Relaxed structures from a DFT study of As on Si's site next to F on C's site in SiC (P63mc); 4H polytype

They can include metastable forms, forms that only their symmetry keeps from distorting, and reference structures, such as a clean host or a free molecule. Many lattices were held, and may come from another functional. Learned potentials proposed many of the starting structures, and made any amorphous part.

A supercell with the defect (1 As, 47 C, 1 F and 47 Si atoms), relaxed in r2SCAN:
96
Lattice="9.2337 5.3311 0 -9.2337 5.3311 0 0 5.3311 10.0772" pbc="T T T"
Si -1.524 2.686 0.009
Si 4.606 2.671 0.01
Si -9.208 5.334 0.025
Si 3.066 5.332 0.028
Si 6.146 5.339 0.049
Si -1.534 8.006 0
Si 4.61 7.997 0.006
C -1.534 2.657 1.879
C 1.535 2.662 1.89
C -6.177 5.338 1.855
C -3.077 5.327 1.883
C 0.025 5.341 1.854
C 3.076 5.318 1.913
C 6.161 5.332 1.93
C -4.628 7.996 1.895
C -1.525 8.002 1.889
C 1.544 7.995 1.886
C 4.615 7.986 1.881
C 0.007 10.657 1.91
Si -4.666 4.423 2.444
Si -1.486 4.425 2.439
Si 0.001 1.773 2.529
Si 1.543 4.435 2.523
Si 4.618 4.435 2.544
Si -6.161 7.103 2.521
Si -3.072 7.13 2.481
Si 0.009 7.107 2.512
Si 3.077 7.098 2.522
Si 6.157 7.115 2.529
Si -1.532 9.775 2.536
Si 1.54 9.768 2.525
C -1.47 4.417 4.287
C 4.556 9.749 4.298
C 1.545 4.432 4.414
C -6.16 7.097 4.415
C -3.065 7.089 4.392
C 0.007 7.104 4.408
C 3.075 7.09 4.414
C 6.153 7.112 4.421
C -4.608 9.741 4.437
C -1.539 9.766 4.424
C 1.535 9.766 4.418
C -0.007 12.436 4.425
Si -3.072 5.265 4.57
Si 0.011 5.33 5.011
Si 3.087 5.313 5.047
Si -7.698 7.992 5.044
Si -1.524 7.991 5.033
Si 1.542 7.992 5.043
Si 4.602 7.991 5.025
Si 7.688 8.009 5.048
Si -3.079 10.658 5.049
Si 3.069 10.659 5.036
Si -4.612 7.95 5.065
Si -0.003 10.663 5.05
F 6.184 10.079 6.118
C 0.066 5.321 6.905
C 1.526 7.991 6.926
C 4.572 7.99 6.913
C -1.503 8.079 6.92
C -6.127 10.636 6.93
C 3.024 10.645 6.919
C -3.085 10.666 6.932
C -0.024 10.705 6.932
C 1.535 13.331 6.927
C -4.571 7.877 6.95
C -1.61 13.41 6.953
Si -4.62 11.555 7.548
Si 1.529 11.562 7.547
As -1.572 6.226 7.588
Si 1.563 6.215 7.55
Si -6.13 8.836 7.556
Si -3.086 8.878 7.56
Si 0.016 8.924 7.559
Si 3.051 8.883 7.55
Si 5.97 9.012 7.644
Si -1.565 11.601 7.555
Si -0.017 14.22 7.559
Si 4.607 11.342 7.698
C 1.539 6.228 9.441
C -6.152 8.888 9.448
C 0.005 8.901 9.449
C -4.618 11.561 9.447
C 1.545 11.561 9.443
C -3.077 8.883 9.455
C 3.073 8.893 9.453
C 6.153 8.894 9.517
C -1.541 11.565 9.451
C 0.002 14.23 9.456
C -1.505 6.243 9.555
C 4.592 11.561 9.55
Si 1.538 8.001 10.072
Si -6.161 10.67 10.05
Si -3.078 10.67 10.057
Si 0.011 10.681 10.052
Si 1.544 13.332 10.069

A supercell with the defect (1 As, 47 C, 1 F and 47 Si atoms), relaxed in HSE06:
96
Lattice="9.2337 5.3311 0 -9.2337 5.3311 0 0 5.3311 10.0772" pbc="T T T"
Si -1.523 2.687 0.011
Si 4.606 2.672 0.009
Si -9.205 5.334 0.028
Si 3.067 5.331 0.028
Si -1.533 8.006 0
Si 4.611 7.996 0.004
Si 6.149 5.339 0.052
C -1.534 2.656 1.88
C 1.535 2.661 1.89
C -6.177 5.337 1.854
C -3.077 5.326 1.884
C 0.025 5.341 1.854
C 3.076 5.318 1.913
C 6.162 5.331 1.933
C -4.63 7.996 1.893
C -1.523 8.002 1.888
C 1.545 7.995 1.886
C 4.615 7.984 1.88
C 0.009 10.657 1.913
Si -4.667 4.421 2.441
Si -1.485 4.425 2.438
Si 0.001 1.773 2.53
Si 1.543 4.435 2.523
Si 4.618 4.434 2.544
Si -6.162 7.102 2.52
Si -3.073 7.133 2.477
Si 0.009 7.107 2.512
Si 3.077 7.097 2.522
Si 6.157 7.114 2.53
Si -1.531 9.774 2.537
Si 1.541 9.767 2.526
C -1.47 4.417 4.286
C 4.554 9.747 4.294
C 1.544 4.432 4.415
C -6.16 7.096 4.415
C -3.065 7.092 4.383
C 0.007 7.103 4.407
C 3.075 7.089 4.414
C 6.152 7.111 4.421
C -4.608 9.739 4.438
C -1.539 9.765 4.426
C 1.534 9.765 4.419
C -0.009 12.437 4.426
Si -3.073 5.268 4.559
Si 0.009 5.33 5.012
Si 3.087 5.312 5.047
Si -7.699 7.991 5.044
Si -1.525 7.99 5.032
Si 1.542 7.991 5.042
Si 4.602 7.992 5.024
Si 7.685 8.011 5.048
Si -3.08 10.657 5.048
Si 3.069 10.658 5.035
Si -4.611 7.948 5.063
Si -0.004 10.664 5.05
F 6.175 10.126 6.112
C 0.062 5.324 6.907
C 1.525 7.99 6.926
C 4.572 7.991 6.912
C -1.503 8.072 6.921
C -6.127 10.633 6.931
C 3.023 10.644 6.918
C -3.085 10.663 6.932
C -0.026 10.706 6.933
C 1.534 13.331 6.928
C -4.568 7.867 6.951
C 7.617 8.087 6.954
Si 3.05 8.882 7.55
Si -4.619 11.555 7.547
Si 1.528 11.562 7.547
As -1.565 6.225 7.6
Si 1.563 6.214 7.551
Si -6.128 8.832 7.556
Si -3.085 8.874 7.56
Si 0.015 8.924 7.558
Si 5.963 9.021 7.65
Si -1.568 11.604 7.554
Si -0.018 14.222 7.559
Si 4.607 11.329 7.701
C 1.54 6.228 9.441
C -6.151 8.887 9.448
C 0.006 8.902 9.449
C -4.617 11.561 9.447
C 1.547 11.561 9.443
C -3.075 8.882 9.455
C 3.074 8.893 9.452
C 6.154 8.894 9.519
C -1.54 11.566 9.451
C 0.003 14.231 9.456
C -1.5 6.243 9.561
C 4.595 11.559 9.551
Si -6.16 10.669 10.049
Si 1.538 8.001 10.072
Si -3.077 10.67 10.056
Si 0.012 10.681 10.051
Si 1.545 13.332 10.069

A supercell with the defect (1 As, 47 C, 1 F and 47 Si atoms), relaxed in PBEsol:
96
Lattice="9.2337 5.3311 0 -9.2337 5.3311 0 0 5.3311 10.0772" pbc="T T T"
Si -1.524 2.684 0.008
Si 4.605 2.669 0.011
Si -9.205 5.333 0.027
Si 3.066 5.33 0.029
Si -1.528 8.003 0.004
Si 4.612 7.996 0.004
Si 6.149 5.336 0.052
C -1.535 2.654 1.88
C 1.534 2.661 1.89
C -6.18 5.339 1.851
C -3.077 5.327 1.887
C 0.026 5.341 1.855
C 3.077 5.317 1.914
C 6.162 5.33 1.934
C -4.632 7.997 1.893
C -1.519 8.002 1.889
C 1.546 7.994 1.886
C 4.617 7.982 1.879
C 0.009 10.657 1.913
Si -4.669 4.42 2.434
Si -1.485 4.424 2.44
Si 0.001 1.773 2.531
Si 1.543 4.434 2.525
Si 4.618 4.434 2.545
Si -6.162 7.102 2.521
Si -3.072 7.137 2.474
Si 0.011 7.106 2.515
Si 3.078 7.097 2.522
Si 6.158 7.114 2.53
Si -1.53 9.774 2.538
Si 1.541 9.767 2.527
C -1.472 4.416 4.294
C 4.548 9.743 4.286
C 1.545 4.432 4.416
C -6.16 7.097 4.414
C -3.065 7.1 4.378
C 0.008 7.103 4.409
C 3.075 7.088 4.414
C 6.153 7.111 4.422
C -4.608 9.74 4.439
C -1.538 9.766 4.426
C 1.535 9.766 4.42
C -0.01 12.438 4.428
Si -3.078 5.273 4.537
Si 0.01 5.33 5.015
Si 3.087 5.313 5.048
Si -7.699 7.991 5.045
Si -1.525 7.99 5.032
Si 1.543 7.991 5.044
Si 4.603 7.993 5.024
Si -3.079 10.658 5.048
Si 3.071 10.657 5.034
Si -4.611 7.95 5.063
Si 7.683 8.012 5.051
Si -0.003 10.664 5.051
F 6.122 10.174 6.12
C 0.064 5.321 6.907
C 1.528 7.991 6.926
C 4.577 7.99 6.912
C -1.504 8.071 6.92
C -6.125 10.632 6.932
C 3.035 10.645 6.917
C -3.082 10.664 6.932
C -0.025 10.708 6.933
C 1.536 13.33 6.928
C -4.566 7.866 6.951
C 7.614 8.092 6.955
Si 1.564 6.215 7.55
Si -4.618 11.554 7.548
Si 1.533 11.56 7.547
As -1.583 6.211 7.592
Si -6.126 8.831 7.555
Si -3.084 8.876 7.559
Si 0.015 8.923 7.558
Si 3.056 8.883 7.551
Si -1.567 11.606 7.554
Si -0.014 14.221 7.56
Si 5.978 9.003 7.659
Si 4.614 11.344 7.7
C 1.539 6.228 9.44
C -6.151 8.886 9.447
C 0.006 8.899 9.448
C -4.617 11.56 9.447
C 1.548 11.559 9.442
C -3.076 8.883 9.455
C 3.075 8.893 9.451
C 6.156 8.886 9.527
C -1.539 11.564 9.451
C 0.004 14.229 9.455
C -1.504 6.239 9.56
C 4.594 11.559 9.552
Si -6.161 10.669 10.047
Si 1.539 8 10.072
Si -3.077 10.669 10.057
Si 0.012 10.679 10.051
Si 1.546 13.331 10.069

A supercell with the defect (1 As, 47 C, 1 F and 47 Si atoms), relaxed in RPBE:
96
Lattice="9.2337 5.3311 0 -9.2337 5.3311 0 0 5.3311 10.0772" pbc="T T T"
Si -1.517 2.682 0.026
Si 3.078 5.318 0.02
Si -4.63 7.989 0.006
Si -1.514 7.995 0
Si 0.046 10.655 0.041
Si 6.163 5.319 0.062
C -1.535 2.662 1.902
C 1.536 2.656 1.892
C -6.174 5.329 1.853
C -3.078 5.33 1.887
C 0.019 5.33 1.869
C 3.078 5.315 1.908
C 6.165 5.324 1.941
C -4.645 7.999 1.876
C -1.501 8.003 1.873
C 1.55 7.988 1.886
C 4.622 7.968 1.87
C 0.017 10.655 1.924
Si -4.664 4.406 2.431
Si -3.071 7.163 2.429
Si 0.002 1.774 2.54
Si -1.5 4.43 2.473
Si 1.545 4.429 2.526
Si 4.615 4.431 2.542
Si -6.16 7.095 2.518
Si 0.015 7.101 2.515
Si 3.081 7.092 2.522
Si 6.16 7.107 2.536
Si -1.523 9.768 2.54
Si 1.546 9.76 2.53
C -3.068 7.167 4.286
C 4.555 9.727 4.283
C -1.522 4.444 4.36
C 1.539 4.428 4.417
C -6.158 7.092 4.411
C 0.009 7.099 4.408
C 3.076 7.09 4.415
C 6.153 7.104 4.425
C -4.616 9.748 4.436
C -1.533 9.766 4.428
C 1.532 9.764 4.421
C -0.018 12.448 4.437
Si -3.114 5.346 4.504
Si 0.008 5.333 5.027
Si 3.083 5.314 5.05
Si -7.697 7.985 5.046
Si -4.609 7.961 5.048
Si -1.531 7.985 5.016
Si 1.543 7.987 5.044
Si 4.61 7.987 5.03
Si 3.072 10.647 5.025
Si -3.078 10.652 5.047
Si 7.666 8.022 5.063
Si -0.005 10.666 5.052
F -3.38 5.46 6.107
C 0.095 5.307 6.912
C -4.565 7.852 6.948
C -1.515 8.022 6.912
C 1.529 7.98 6.927
C 4.583 7.967 6.914
C -6.119 10.614 6.933
C -3.072 10.647 6.932
C 3.049 10.628 6.909
C -0.025 10.692 6.935
C 1.541 13.31 6.929
C 7.606 8.11 6.956
Si 3.062 8.866 7.546
Si -4.61 11.535 7.544
Si 1.541 11.54 7.548
As -1.551 6.149 7.632
Si 1.583 6.206 7.556
Si -6.119 8.816 7.552
Si -3.08 8.852 7.557
Si 0.004 8.896 7.555
Si -1.569 11.603 7.554
Si -0.002 14.21 7.56
Si 5.965 9.011 7.699
Si 4.632 11.305 7.674
C 1.551 6.218 9.445
C -6.142 8.872 9.446
C 0.008 8.888 9.449
C 3.077 8.883 9.444
C -4.611 11.548 9.444
C 1.554 11.547 9.446
C -1.531 11.556 9.449
C -3.066 8.872 9.455
C 4.618 11.539 9.531
C 0.015 14.224 9.453
C -1.485 6.232 9.597
C 6.163 8.865 9.552
Si -6.151 10.656 10.048
Si 1.543 7.992 10.073
Si -3.07 10.66 10.054
Si 0.014 10.666 10.056
Si 1.553 13.321 10.069
Si 4.624 13.312 10.072
